According to DFT-LDA, Ba3Mg2ZnCu6 (C2/m) has a calculated bandgap of 0.0 eV.

According to HSE06+D3, Hf3SSe5 (P31m) has a calculated bandgap of 1.3 eV.

According to HSEsol, LaAuS2 (P21/m) has a calculated bandgap of 2.2 eV.

According to DFT-LDA, Li2H4O2BrI (Pmm2) (+1% uniaxial strain along [001], other dimensions held) has a calculated bandgap of 3.8 eV.

At the rev-vdW-DF2 level, K2Ba2BiSb (potassium barium bismuth antimonide) (P-4m2) shows a calculated bandgap of 0.9 eV.

According to DFT (PBEsol), HfMo3C4 (hafnium molybdenum carbide) (Cmmm) (lattice parameters set to HfTa3C4 values) has a calculated bandgap of 0.0 eV.

At the HISS level, AuCu6Ge (P-6m2) shows a calculated bandgap of 0.0 eV.

At the r²SCAN+rVV10 level, 1T-hafnium disulphide (P-3m1) (at p = 4 GPa) shows a calculated bandgap of 0.9 eV. In the lab, HfS2 (P-3m1) shows a band gap of 1.96 eV (n-type).

According to sX-LDA, CuAu-ordered copper aluminum sulfide has a calculated bandgap of 2.7 eV. Experiment gives CuAlS2 (I-42d) a band gap of 3.45 eV.

At the PBEsol+DMFT level, Nb3CN2 (I4/mmm) shows a calculated bandgap of 0.0 eV.

According to HSE06 hybrid DFT, Ga3In2Bi5 (I-4m2) has a calculated bandgap of 0.0 eV.

According to SOGGA11-X, CdAlGaSe3Te (P1) ((100) in-plane biaxial strain of -1.5%) has a calculated bandgap of 4.2 eV.

According to M08-HX, zincblende cadmium(II) selenide (-1% strain applied along the [110] axis) has a calculated bandgap of 3.7 eV. Experimentally, unstrained CdSe (sphalerite, F-43m) has a band gap of 1.7 eV (300 K, direct).

According to GLLB-SC, chalcopyrite zinc silicon diarsenide has a calculated bandgap of 2.0 eV. In experiments on ZnSiAs2 (I-42d), the band gap is 1.7 eV (chalcopyrite, 298 K).

According to HSEsol, Rb2AuBr (rubidium gold bromide) (Fm-3m) has a calculated bandgap of 3.7 eV.

According to HSE06 hybrid DFT, CrSnO2 (chromium tin oxide) (P6_3/mmc) has a calculated bandgap of 0.0 eV.

At the GW (G0W0@PBEsol) level, Ga2TeS (P-3m1) shows a calculated bandgap of 1.5 eV.

At the GW (G0W0@r²SCAN) level, MgCd4Se2Te3 (R3m) (at p = 6 GPa) shows a calculated bandgap of 1.5 eV.

At the rev-vdW-DF2+U+SOC level, CoGa2Se4 (cobalt gallium selenide) (I-42m) ((001) in-plane biaxial strain of +1.5%) shows a calculated bandgap of 1.2 eV.

According to r2SCAN meta-GGA, defect chalcopyrite zinc aluminum telluride has a calculated bandgap of 2.2 eV.

At the HSE06 hybrid DFT level, ZrTa2Rh9 intermetallic (P-3m1) ([11-20] axis strained by +2%, remaining dimensions unchanged) shows a calculated bandgap of 0.0 eV.

At the vdW-DF3-opt2 level, Ag2HgSiSe3Te (Cm) ((001) in-plane biaxial strain of +0.75%) shows a calculated bandgap of 0.0 eV.

At the HSE06 hybrid DFT level, LuInSe2 (lutetium indium selenide) (R3m) (biaxially strained by +1% in the (0001) plane, cell otherwise fixed) shows a calculated bandgap of 1.2 eV.

According to B3PW91, Cs2CaCl2I2 (I4/mmm) (+3% strain applied along the [100] axis) has a calculated bandgap of 5.7 eV.

At the HSE06 hybrid DFT level, KLi2Sb (Fm-3m) shows a calculated bandgap of 2.0 eV.

According to rev-vdW-DF2, ScTi2RuN (scandium titanium ruthenium nitride) (I4/mcm) has a calculated bandgap of 0.0 eV.

According to HSE06 hybrid DFT, Cd3Hg2Se5 (cadmium mercury selenide) (I-4m2) has a calculated bandgap of 0.7 eV.

At the optB86b-vdW level, Ba2PtAu intermetallic (Amm2) shows a calculated bandgap of 0.0 eV.

At the HSE12s level, germanium(IV) sulfide (GeS2) (Fdd2) ([010] axis strained by +1.6%, remaining dimensions unchanged) shows a calculated bandgap of 3.7 eV. Experimentally, unstrained GeS2 (phase not stated) has a band gap of 3.4 eV.

At the HISS level, Ni2VPO7 (Cm) shows a calculated bandgap of 4.6 eV.

At the HSE06 hybrid DFT level, HgGa4As4S (R3m) shows a calculated bandgap of 1.1 eV.

At the HSE06 hybrid DFT level, Cs2ZnF5 (P4/mmm) (+1% biaxial strain in the (001) plane) shows a calculated bandgap of 0.0 eV.